Calculated properties

| compound | symmetry | method | remark | result |
|---|---|---|---|---|
| rhombohedral EuCd | R3̄m | DFT (LDA) | doubtful | N(E) within ~0.2 eV of E_F 1.603 states/eV per atom; spin polarization near the Fermi level 44.04 % |
| hexagonal HfZrWC | P6̄m2 | DFT-PBEsol | - | N(E) within ~0.2 eV of E_F 0.885 states/eV per atom |
| tetragonal AgInTe₂ | P4/mmm | DFT-PBEsol | - | N(E) within ~0.2 eV of E_F 0.429 states/eV per atom; mean Fermi speed 8.135 10⁵ m/s; energy difference ΔE with respect to the R3m phase 27.08 meV atom⁻¹ |
| rocksalt ZrN | - | AM05 | - | N(E) within ~0.2 eV of E_F 0.320 states/eV per atom; mean Fermi speed 10.51 10⁵ m/s |